Simulation summary

We ran r2SCAN+D3(BJ) on Pt3TeSSe4 (#156) (+1% biaxial strain in the (0001) plane) and found that its lowest optical phonon at the zone centre (negative if imaginary) is 28.20 cm⁻¹.

We ran GGA-PBEsol on BaTiP2O8 (#164) and found that its shear modulus (Hill average) is 41.36 GPa, its Young's modulus (Hill average) is 105.4 GPa, its elastic constant C11 is 182.0 GPa, its elastic constant C12 is 105.0 GPa and its elastic constant C13 is 32.29 GPa.

We ran B3PW91 on BaHfIrAl (#216) and found that its onset of strong absorption (10 per μm) is 1.542 eV, its reflectance at 589 nm is 61.07 %, its refractive index at 589 nm is 6.083, its extinction coefficient at 589 nm is 3.512, its refractive index at 193 nm is 1.578 and its extinction coefficient at 193 nm is 2.093.

We ran GAM on Li2TlBiO4 (#121) (remark: doubtful: it relaxed to a cell whose proportions differ from the given one's by over 8%) and found that its elastic Debye temperature is 197.2 K.